CHCH2CH2C adsorbed on Ru(0001)
functional: rev-vdW-DF2
shortest adsorbate-to-substrate C–Ru bond distance: 2.01 Å
shortest adsorbate-to-substrate H–Ru bond distance: 1.84 Å
maximum C–C bond distance in the adsorbate: 1.55 Å
length of the longest C-H bond within the adsorbed species: 1.21 Å